- CS14 in R-3m, #166, pressurized to 1.5 GPa: vdW-DF-cx frequency of the lowest Γ-point optical mode (negative values denote imaginary frequencies) 47.58 cm-1
- GaTaHfC in P-3m1, #164: AM05 average DOS within approximately ±0.2 eV of the Fermi level 0.279 states/eV per atom
- ZrPt6Si4 in P-6m2: r²SCAN cell volume per atom 15.3 Å³ per atom
- Sr2AuSi in Amm2: r²SCAN bulk resistivity at room temperature 45.0 μΩ·cm
- W2P3 in P63/mmc: HSE06+D3(BJ) cell volume per atom 14.7 Å³ per atom
- AlTl2AgF6 in Fm-3m, #225: PBEsol cell volume per atom 15.1 Å³ per atom
- AlPdCaSi2 in I-4m2, #119, (100) in-plane biaxial strain of +2.4%: SevenNet-l3i5 (machine-learned potential) cell volume per atom 18.3 Å³ per atom
- Zr4N in Pm-3m: PBEsol (remark: without LO-TO splitting) highest optical phonon frequency at Γ 493 cm-1
- AlSc2N3 in Immm, #71, uniaxial [001] strain of -0.5%: r²SCAN (remark: without LO-TO splitting) highest optical phonon frequency at Γ 643 cm-1
- Sn4Al2O11 in P-1, #2: SevenNet-l3i5+D3(BJ) (machine-learned potential) frequency of the lowest Γ-point optical mode (negative values denote imaginary frequencies) 69.85 cm-1
- MgCsI3 in P63/mmc, #194: PBEsol (remark: without LO-TO splitting) highest optical phonon frequency at Γ 273 cm-1
- Fe3Si in Fm-3m, #225, uniaxial [001] strain of -0.8%: PBEsol+DMFT calculated E_gap 0.00 eV; vs lab value: unstrained Fe3Si (Fm-3m): band gap 0 eV (metallic, no gap)
- Al3V2 in C2/m, #12, uniaxial [001] strain of -2%: r²SCAN unit cell dimension a 9.061 angstrom, lattice constant b 3.426 angstrom, c lattice constant 6.297 angstrom, crystal density 4.270 g/cc, mean nearest-neighbor separation 2.605 angstrom, shortest V nearest-neighbour distance 2.549 angstrom
- GeSi3C4 in P-4m2, +3% uniaxial strain along [001]: HSE06 calculated Eg (direct) 2.474 eV
- NbMoCu in P4/nmm: TM cell volume per atom 15.1 Å³ per atom
- In3Ga2AsBi4 in R3m, #160: PET-MAD-S 1.6 (machine-learned potential) bulk modulus K 40 GPa
- VW in Cmmm: LDA average DOS within approximately ±0.4 eV of the Fermi level 0.936 states/eV per atom
- CoAsO4 in C2/m, #12: rVV10 modulus of rigidity (Hill average) 52.88 GPa, VRH-averaged elastic modulus E 129.9 GPa, VRH Poisson's ratio 0.228
- Ag2ZnSc in P4mm, #99: SevenNet-0 (machine-learned potential) frequency of the lowest Γ-point optical mode (negative values denote imaginary frequencies) 98.16 cm-1
- Zn2MgS3 in P3m1, #156: HSE06 calculated E_gap 3.56 eV
- FePd in I41/amd, +1% biaxial strain in the (001) plane: r²SCAN unit cell dimension a 3.797 angstrom, c lattice constant 7.687 angstrom, crystal density 9.727 g/cc, mean nearest-neighbor separation 2.685 angstrom, shortest Fe nearest-neighbour distance 2.685 angstrom, maximum distance from Fe to its first-shell neighbors 2.701 angstrom
- GaFrO2 in I-42d, #122, at the lattice parameters of FrInO2: PBEsol mean nearest-neighbor separation 2.319 angstrom, average Ga-site bond length (4 nearest neighbors) 1.912 angstrom
- NbTaMg4N6 in C2, #5: HSE06 enthalpy of formation -1.14 eV atom⁻¹
- AlInLi2SeS3 in Cm, #8: PET-MAD-S 1.6 (machine-learned potential) cell volume per atom 21.9 Å³ per atom